Calculated properties

formula, symmetry, system, theory, result
SrCo2SbF8, P-1, 121Sb Mössbauer spectrum, r2SCAN, Sb isomer shift relative to InSb -13.19 mm/s; Sb quadrupole interaction eQV_zz -1.96 mm/s; principal EFG component Vzz at the Sb site 4.46 ×10²¹ V/m²; Sb quadrupolar asymmetry parameter ηQ 0.95
monoclinic KSbP2Se6, P21, 121Sb Mössbauer spectrum, r2SCAN+rVV10, Sb isomer shift relative to InSb -6.34 mm/s; Sb quadrupole interaction eQV_zz 5.59 mm/s; principal EFG component Vzz at the Sb site -12.7 ×10²¹ V/m²; Sb quadrupolar asymmetry parameter ηQ 0.21
tetragonal LaMg2Sb2, I4/mmm, 121Sb Mössbauer spectrum, r2SCAN+rVV10, Sb isomer shift relative to InSb 0.65 mm/s; Sb quadrupole interaction eQV_zz -4.41 mm/s; principal EFG component Vzz at the Sb site 10.1 ×10²¹ V/m²; Sb quadrupolar asymmetry parameter ηQ 0.00
Sr2GdSbO6, P21/c, 121Sb Mössbauer spectrum, r2SCAN, Sb isomer shift relative to InSb 8.25 mm/s; Sb quadrupole interaction eQV_zz -0.41 mm/s; principal EFG component Vzz at the Sb site 0.92 ×10²¹ V/m²; Sb quadrupolar asymmetry parameter ηQ 0.94
SrEu2SbI3, P4/mmm, 121Sb Mössbauer spectrum, r2SCAN+rVV10, Sb isomer shift relative to InSb 1.50 mm/s; Sb quadrupole interaction eQV_zz -0.08 mm/s; principal EFG component Vzz at the Sb site 0.187 ×10²¹ V/m²; Sb quadrupolar asymmetry parameter ηQ 0.00
trigonal Hf4Bi2SbP, P-3m1, 121Sb Mössbauer spectrum, r2SCAN, Sb isomer shift relative to InSb 2.03 mm/s; Sb quadrupole interaction eQV_zz -1.14 mm/s; principal EFG component Vzz at the Sb site 2.60 ×10²¹ V/m²; Sb quadrupolar asymmetry parameter ηQ 0.00
hexagonal Hf5GaSb3, P63/mcm, 121Sb Mössbauer spectrum, r2SCAN, Sb isomer shift relative to InSb 2.08 mm/s; Sb quadrupole interaction eQV_zz 1.77 mm/s; principal EFG component Vzz at the Sb site -4.04 ×10²¹ V/m²; Sb quadrupolar asymmetry parameter ηQ 0.79
tetragonal Ta5VSb2, P-4m2, 121Sb Mössbauer spectrum, r2SCAN, Sb isomer shift relative to InSb 3.77 mm/s; Sb quadrupole interaction eQV_zz -0.96 mm/s; principal EFG component Vzz at the Sb site 2.19 ×10²¹ V/m²; Sb quadrupolar asymmetry parameter ηQ 0.94
tetragonal Ti5SbP2, I4/mcm, 121Sb Mössbauer spectrum, r2SCAN, Sb isomer shift relative to InSb 2.54 mm/s; Sb quadrupole interaction eQV_zz -3.08 mm/s; principal EFG component Vzz at the Sb site 7.02 ×10²¹ V/m²; Sb quadrupolar asymmetry parameter ηQ 0.00
monoclinic Ba6Sb2AsI3, C2/m, 121Sb Mössbauer spectrum, r2SCAN+rVV10, Sb isomer shift relative to InSb 1.17 mm/s; Sb quadrupole interaction eQV_zz -2.08 mm/s; principal EFG component Vzz at the Sb site 4.74 ×10²¹ V/m²; Sb quadrupolar asymmetry parameter ηQ 0.00
Sc3Sb2Te, Immm, 121Sb Mössbauer spectrum, r2SCAN+rVV10, Sb isomer shift relative to InSb 1.51 mm/s; Sb quadrupole interaction eQV_zz -0.45 mm/s; principal EFG component Vzz at the Sb site 1.03 ×10²¹ V/m²; Sb quadrupolar asymmetry parameter ηQ 0.50
rhombohedral Ba2SbI, R-3m, 121Sb Mössbauer spectrum, r2SCAN+rVV10, Sb isomer shift relative to InSb 1.16 mm/s; Sb quadrupole interaction eQV_zz -2.14 mm/s; principal EFG component Vzz at the Sb site 4.88 ×10²¹ V/m²; Sb quadrupolar asymmetry parameter ηQ 0.00
monoclinic RhSbO4, P21/c, 121Sb Mössbauer spectrum, r2SCAN, Sb isomer shift relative to InSb 7.10 mm/s; Sb quadrupole interaction eQV_zz 5.19 mm/s; principal EFG component Vzz at the Sb site -11.8 ×10²¹ V/m²; Sb quadrupolar asymmetry parameter ηQ 0.12
orthorhombic Ra2MgSb2, Ibam, 121Sb Mössbauer spectrum, r2SCAN+rVV10, Sb isomer shift relative to InSb 1.22 mm/s; Sb quadrupole interaction eQV_zz 2.01 mm/s; principal EFG component Vzz at the Sb site -4.58 ×10²¹ V/m²; Sb quadrupolar asymmetry parameter ηQ 0.81
monoclinic Y6Bi3SbTe2, C2/m, 121Sb Mössbauer spectrum, r2SCAN+rVV10, Sb isomer shift relative to InSb 1.65 mm/s; Sb quadrupole interaction eQV_zz 0.65 mm/s; principal EFG component Vzz at the Sb site -1.48 ×10²¹ V/m²; Sb quadrupolar asymmetry parameter ηQ 0.82
RbScAu2Sb2, P-3m1, 121Sb Mössbauer spectrum, r2SCAN+rVV10, Sb isomer shift relative to InSb 0.55 mm/s; Sb quadrupole interaction eQV_zz 6.62 mm/s; principal EFG component Vzz at the Sb site -15.1 ×10²¹ V/m²; Sb quadrupolar asymmetry parameter ηQ 0.00
hexagonal SrAgSb, P63/mmc, 121Sb Mössbauer spectrum, r2SCAN+rVV10, Sb isomer shift relative to InSb 1.71 mm/s; Sb quadrupole interaction eQV_zz 5.53 mm/s; principal EFG component Vzz at the Sb site -12.6 ×10²¹ V/m²; Sb quadrupolar asymmetry parameter ηQ 0.00
Ba2Pd4SbAs3, P-4m2, 121Sb Mössbauer spectrum, r2SCAN, Sb isomer shift relative to InSb -0.57 mm/s; Sb quadrupole interaction eQV_zz 10.65 mm/s; principal EFG component Vzz at the Sb site -24.3 ×10²¹ V/m²; Sb quadrupolar asymmetry parameter ηQ 0.00
LaRh2Sb, Pnma, 121Sb Mössbauer spectrum, r2SCAN, Sb isomer shift relative to InSb 2.52 mm/s; Sb quadrupole interaction eQV_zz -3.62 mm/s; principal EFG component Vzz at the Sb site 8.25 ×10²¹ V/m²; Sb quadrupolar asymmetry parameter ηQ 0.76
cubic Li2CdSb, Fm-3m, 121Sb Mössbauer spectrum, r2SCAN, Sb isomer shift relative to InSb -0.21 mm/s; Sb quadrupole interaction eQV_zz 0.00 mm/s
triclinic CaSb2F12, P-1, 121Sb Mössbauer spectrum, r2SCAN+rVV10, Sb isomer shift relative to InSb 9.91 mm/s; Sb quadrupole interaction eQV_zz -1.80 mm/s; principal EFG component Vzz at the Sb site 4.11 ×10²¹ V/m²; Sb quadrupolar asymmetry parameter ηQ 0.23
Mg14MnSb, P-6m2, 121Sb Mössbauer spectrum, r2SCAN, Sb isomer shift relative to InSb -0.94 mm/s
Sr4SbAsN, Cmcm, 121Sb Mössbauer spectrum, r2SCAN+rVV10, Sb isomer shift relative to InSb 1.35 mm/s; Sb quadrupole interaction eQV_zz 0.93 mm/s; principal EFG component Vzz at the Sb site -2.13 ×10²¹ V/m²; Sb quadrupolar asymmetry parameter ηQ 0.35
orthorhombic Pt3InSb2, Cmcm, 121Sb Mössbauer spectrum, r2SCAN, Sb isomer shift relative to InSb 0.19 mm/s; Sb quadrupole interaction eQV_zz 0.25 mm/s